Simulation summary

At the r2SCAN + Boltzmann transport with a constant mean free path level, tetragonal Na2PdH2 (I4/mmm) (r2SCAN-relaxed structure) (remark: not checked against measurements) shows a transverse orbital magnetoresistance Δρ/ρ (averaged over three axes, with field times mean free path at 100 T nm) of 2.3 %, a transverse orbital magnetoresistance Δρ/ρ (averaged over three axes, with field times mean free path at 1000 T nm) of 100 %, a longitudinal orbital magnetoresistance Δρ/ρ (averaged over three axes, with field times mean free path at 100 T nm) of 1.4 % and a longitudinal orbital magnetoresistance Δρ/ρ (averaged over three axes, with field times mean free path at 1000 T nm) of 16 %.
According to LAK + Boltzmann transport with a constant mean free path, orthorhombic BaPb (Cmcm) (at the r2SCAN equilibrium geometry, lattice constants ordered c < a < b) (remark: not checked against measurements) has a transverse orbital magnetoresistance Δρ/ρ (averaged over three axes, with field times mean free path at 100 T nm) of 1.5 %, a transverse orbital magnetoresistance Δρ/ρ (averaged over three axes, with field times mean free path at 1000 T nm) of 91 %, a longitudinal orbital magnetoresistance Δρ/ρ (averaged over three axes, with field times mean free path at 100 T nm) of 0.37 % and a longitudinal orbital magnetoresistance Δρ/ρ (averaged over three axes, with field times mean free path at 1000 T nm) of 8.2 %.
At the r2SCAN+SOC + Boltzmann transport with a constant mean free path level, B2 RuAl (Pm-3m) (r2SCAN-relaxed structure) (remark: not checked against measurements) shows a transverse orbital magnetoresistance Δρ/ρ (averaged over three axes, with field times mean free path at 100 T nm) of 0.31 %, a transverse orbital magnetoresistance Δρ/ρ (averaged over three axes, with field times mean free path at 1000 T nm) of 13 %, a longitudinal orbital magnetoresistance Δρ/ρ (averaged over three axes, with field times mean free path at 100 T nm) of 0.044 % and a longitudinal orbital magnetoresistance Δρ/ρ (averaged over three axes, with field times mean free path at 1000 T nm) of 1.6 %.
At the r2SCAN+SOC + Boltzmann transport with a constant mean free path level, Nb3Sb (Pm-3n) (r2SCAN structure) (remark: not checked against measurements) shows a transverse orbital magnetoresistance Δρ/ρ (averaged over three axes, with field times mean free path at 100 T nm) of 4.8 %, a transverse orbital magnetoresistance Δρ/ρ (averaged over three axes, with field times mean free path at 1000 T nm) of 100 %, a longitudinal orbital magnetoresistance Δρ/ρ (averaged over three axes, with field times mean free path at 100 T nm) of 1.4 % and a longitudinal orbital magnetoresistance Δρ/ρ (averaged over three axes, with field times mean free path at 1000 T nm) of 15 %.